* C3H4FeO5 (Pc): r2SCAN+U+rVV10 electron effective mass parallel to the layers 9.5 mₑ, density of states effective mass for electrons 11 mₑ, N_c at 300 K 9.6e+20 per cm³, separation between the lowest conduction band and the next one of the same spin 0.01 eV, effective hole mass in the layer plane 39 mₑ, valence-band density-of-states effective mass 21 mₑ
* YZnGe (P-6m2): DFT (r2SCAN) electron occupation of the 4d subshell per yttrium atom 2.3, centre of gravity of the occupied Y 4d states with respect to the Fermi energy -2.23 eV, electron occupation of the 3d subshell per zinc atom 9.9, centre of gravity of the occupied Zn 3d states with respect to the Fermi energy -7.79 eV, electron occupation of the 4s subshell per germanium atom 1.4, centre of gravity of the occupied Ge 4s states with respect to the Fermi energy -9.21 eV
* BaPd3 (R-3m): DFT (r2SCAN) mean Bader effective charge Q_B of Ba 1.22 e, mean Bader effective charge Q_B of Pd -0.41 e
* Cs3Yb(SO4)3 (Cc): DFT (r2SCAN) electron occupation of the 5p subshell per cesium atom 6.0, band center ε_5p − E_VBM of occupied Cs states -5.88 eV, electron occupation of the 5d subshell per ytterbium atom 1.2, band center ε_5d − E_VBM of occupied Yb states -4.33 eV, electron occupation of the 4f subshell per ytterbium atom 13, band center ε_4f − E_VBM of occupied Yb states -1.26 eV